Ca1 La2 S4 Y1 (space group P2/m) / r2SCAN / reflectance (450 nm) 13 % / reflectance (550 nm) 22 % / reflectance (633 nm) 41 % / reflectance (650 nm) 49 %